First-principles data

BaSr$_{3}$O$_{8}$ (Immm, #71) by DFT (PBEsol) (remark: doubtful: the cell and its end members may not have kept one structure) -> mixing enthalpy with respect to I4/mmm BaO$_{2}$ and I4/mmm SrO$_{2}$ 14.87 meV/atom
BaSrO$_{4}$ (Cmmm, #65) by hybrid DFT (HSE06) (remark: doubtful: it includes the strain energy of another functional's geometry) -> mixing enthalpy with respect to I4/mmm BaO$_{2}$ and I4/mmm SrO$_{2}$ 27.47 meV/atom